Calculated properties

SevenNet-0 (machine-learned potential) run on PbRb2Cl6 (Fm-3m) finished: formation energy = -1.39 eV per atom; vs experiment: formation enthalpy = -1293 kJ/mol, or -1.489 eV/atom (single crystal, 298 K)
PBE run on NiEr4Ge (P4/mcc) finished: formation energy = -0.42 eV per atom
PBEsol run on cubic NbN finished: formation energy = -1.20 eV per atom; vs experiment: NbN (phase not stated): formation enthalpy = -236.4 kJ/mol (298.15 K)
r2SCAN run on Co8Nb2TaTi (R3m) finished: formation energy = -0.05 eV per atom
rVV10 run on ordered InCl0.5I0.5 (Amm2) finished: formation energy = -0.88 eV per atom
PBE run on Sn2NiCu3Au2 (Pm) finished: formation energy = -0.03 eV per atom
PBE run on ordered CuTa0.5Nb0.5O3 (R32) (remark: doubtful: it includes the strain energy of another functional's geometry) finished: formation energy = -1.94 eV per atom
PBE run on rutile GeO2 (P42/mnm) finished: formation energy = -1.59 eV per atom; vs experiment: formation enthalpy = -580 kJ/mol (tetragonal, 298 K)
PBEsol run on Fe2BiScO6 (C2/m) finished: formation energy = -1.57 eV per atom
PBEsol run on GaScMgO4 (R3m) finished: formation energy = -2.79 eV per atom
PBEsol run on SbGaNAs (R3m) finished: formation energy = 0.15 eV per atom
rev-vdW-DF2 run on Sn3SeO6 (P-1) finished: formation energy = -1.17 eV per atom
PBEsol run on GeSi11 (C2) (remark: doubtful: it includes the strain energy of another functional's geometry) finished: formation energy = 0.00 eV per atom
PET-OMat-S (machine-learned potential) run on ordered NaMnP0.25As0.75 (P4mm) finished: formation energy = -0.36 eV per atom
r2SCAN run on AlScY2O6 (P4/mmm) finished: formation energy = -3.41 eV per atom
PET-OMat-S (machine-learned potential) run on V4FeS8 (F-43m) finished: formation energy = -0.81 eV per atom
SevenNet-0 (machine-learned potential) run on InBP2 (P-4m2) finished: formation energy = -0.03 eV per atom
SevenNet-l3i5 (machine-learned potential) run on ordered Hf1.5Zr0.5N (Cc) finished: formation energy = -1.27 eV per atom
PBE run on ordered FeCuIn0.5Al0.5 (P-6m2) finished: formation energy = 0.08 eV per atom
PBEsol run on ordered Nb0.5Ta0.5Ti3Si4 (Pmm2) finished: formation energy = -0.56 eV per atom
PET-OMAD-S (machine-learned potential) run on ordered Hf0.5Ti0.5Si0.5Ge0.5 (Pmmm) finished: formation energy = -0.52 eV per atom
SevenNet-0+D3(BJ) (machine-learned potential) run on ordered HgCl0.5I0.5 (I4mm) finished: formation energy = -0.56 eV per atom
PBEsol run on ordered Sc0.5Al0.25Ga0.25N (P3m1) finished: formation energy = -1.34 eV per atom
PET-OMat-S (machine-learned potential) run on ordered ZrMo0.5W0.5Fe4 (P3m1) finished: formation energy = -0.08 eV per atom